{"compound": "RbScGeCl6", "space_group": "P312", "system": "(11-20) surface, 10.0 Å film", "method": "DFT (PBEsol)", "surface energy [J/m2]": 0.18}
{"compound": "tetragonal CoIrSrB2(100) slab", "space_group": "I-4m2", "system": "7.5 Å thick", "method": "HSE06 hybrid DFT", "remark": "doubtful: it includes the strain energy of another functional's geometry", "surface energy [J/m2]": 2.06}
{"compound": "rhombohedral Hg2NaKBr6(11-20) slab", "space_group": "R-3", "system": "10.7 Å thick", "method": "DFT-LDA", "remark": "doubtful: it includes the strain energy of another functional's geometry", "surface energy [J/m2]": 0.33}
{"compound": "trigonal Al3Cu3Ir2(11-20) slab", "space_group": "P3m1", "system": "6.2 Å thick", "method": "SevenNet-0 (machine-learned potential)", "surface energy [J/m2]": 1.36}
{"compound": "monoclinic Sc2Te3(010) slab", "space_group": "C2/m", "system": "18.2 Å thick", "method": "PET-MAD-S 1.6 (machine-learned potential)", "surface energy [J/m2]": 0.36}
{"compound": "trigonal IrCdRbCl6(11-20) slab", "space_group": "P312", "system": "9.8 Å thick", "method": "r²SCAN+rVV10", "surface energy [J/m2]": 0.48}
{"compound": "orthorhombic CdMgO2(010) slab", "space_group": "Pmmn", "system": "4.5 Å thick", "method": "MS0", "remark": "doubtful: it includes the strain energy of another functional's geometry", "surface energy [J/m2]": 0.68}
{"compound": "tetragonal Cu2CoRu(110) slab", "space_group": "P4/mmm", "system": "8.8 Å thick", "method": "HSE06 hybrid DFT", "remark": "doubtful: it includes the strain energy of another functional's geometry", "surface energy [J/m2]": 1.65}
{"compound": "Y3AsS2", "space_group": "P-3m1", "system": "(11-20) surface, 9.8 Å film", "method": "DFT (PBEsol)", "surface energy [J/m2]": 1.27}
{"compound": "tetragonal Al3Ni2Pd(101) slab", "space_group": "P4/mmm", "system": "11.1 Å thick", "method": "r²SCAN+rVV10", "surface energy [J/m2]": 2.39}
{"compound": "monoclinic InZnRbAs2(100) slab", "space_group": "C2/m", "system": "6.7 Å thick", "method": "PET-OMAD-S (machine-learned potential)", "surface energy [J/m2]": 0.34}
{"compound": "V7Fe6", "space_group": "R-3m", "system": "(10-11) surface, 8.0 Å film", "method": "DFT (PBEsol)", "remark": "doubtful", "surface energy [J/m2]": 3.30}
{"compound": "tetragonal PtRu(110) slab", "space_group": "P4/nmm", "system": "3.8 Å thick", "method": "DFT (PBEsol)", "surface energy [J/m2]": 2.79}
{"compound": "rhombohedral NiRhBa2(11-20) slab", "space_group": "R3m", "system": "8.5 Å thick", "method": "r²SCAN+rVV10", "surface energy [J/m2]": 0.79}
{"compound": "cubic CuTeSe(001) slab", "space_group": "P2_13", "system": "6.3 Å thick", "method": "BLYP", "remark": "doubtful: it includes the strain energy of another functional's geometry", "surface energy [J/m2]": -0.11}
{"compound": "hexagonal AlV4MgC2(11-20) slab", "space_group": "P-6m2", "system": "4.4 Å thick", "method": "DFT (PBEsol)", "surface energy [J/m2]": 2.72}
{"compound": "tetragonal Pd7V(100) slab", "space_group": "I4/mmm", "system": "5.8 Å thick", "method": "MEAM (force field)", "surface energy [J/m2]": 1.95}
{"compound": "NbMnRuIr", "space_group": "F-43m", "system": "(110) surface, 8.7 Å film", "method": "TM", "remark": "doubtful: it includes the strain energy of another functional's geometry", "surface energy [J/m2]": 2.77}
{"compound": "rhombohedral SnMgO3(11-20) slab", "space_group": "R3c", "system": "5.3 Å thick", "method": "DFT (PBEsol)", "surface energy [J/m2]": 1.53}
{"compound": "triclinic In4Ag5(001) slab", "space_group": "P-1", "system": "8.8 Å thick", "method": "PET-OMAD-S (machine-learned potential)", "remark": "doubtful", "surface energy [J/m2]": 0.80}
{"compound": "cubic AlCuCoTa(110) slab", "space_group": "F-43m", "system": "10.5 Å thick", "method": "OFR2", "remark": "doubtful: it includes the strain energy of another functional's geometry", "surface energy [J/m2]": 2.26}
{"compound": "monoclinic Zn5AuNi6(001) slab", "space_group": "P2/m", "system": "6.2 Å thick", "method": "HSE06 hybrid DFT", "remark": "doubtful: it includes the strain energy of another functional's geometry", "surface energy [J/m2]": 1.66}
{"compound": "TlInF3", "space_group": "I4/mmm", "system": "(100) surface, 6.5 Å film", "method": "PET-OMAD-S (machine-learned potential)", "surface energy [J/m2]": 0.29}
{"compound": "monoclinic Sc6GeTe5(010) slab", "space_group": "C2/m", "system": "12.2 Å thick", "method": "SOGGA", "remark": "doubtful: it includes the strain energy of another functional's geometry", "surface energy [J/m2]": 0.76}
{"compound": "hexagonal HfPo(11-20) slab", "space_group": "P6_3/mmc", "system": "5.6 Å thick", "method": "PET-MAD-S 1.6 (machine-learned potential)", "surface energy [J/m2]": 0.69}
{"compound": "SnGeTe3", "space_group": "Ima2", "system": "(010) surface, 12.6 Å film", "method": "DFT-LDA", "surface energy [J/m2]": 0.26}
{"compound": "orthorhombic NbCaO3(001) slab", "system": "10.9 Å thick", "method": "HSE06 hybrid DFT", "remark": "doubtful: it includes the strain energy of another functional's geometry", "surface energy [J/m2]": 1.22}
{"compound": "scheelite-type CaMoO4", "space_group": "I41/a", "system": "(101) surface, 9.5 Å film", "method": "DFT (PBEsol)", "surface energy [J/m2]": 0.59}
{"compound": "tetragonal Al2Zn2Ca(110) slab", "space_group": "P4/nmm", "system": "8.3 Å thick", "method": "OFR2", "remark": "doubtful: it includes the strain energy of another functional's geometry", "surface energy [J/m2]": 1.10}
{"compound": "Nb4AlC2P", "space_group": "P-6m2", "system": "(11-20) surface, 7.9 Å film", "method": "DFT-LDA", "remark": "doubtful: it includes the strain energy of another functional's geometry", "surface energy [J/m2]": 2.99}
{"compound": "orthorhombic LaTiO3", "space_group": "Pnma", "system": "(100) surface, 5.6 Å film", "method": "HISS", "remark": "doubtful: it includes the strain energy of another functional's geometry", "surface energy [J/m2]": 1.10}
{"compound": "tetragonal AuBa2O4(001) slab", "space_group": "I4/mmm", "system": "19.3 Å thick", "method": "r²SCAN+D3(BJ)", "remark": "doubtful: it includes the strain energy of another functional's geometry", "surface energy [J/m2]": 0.71}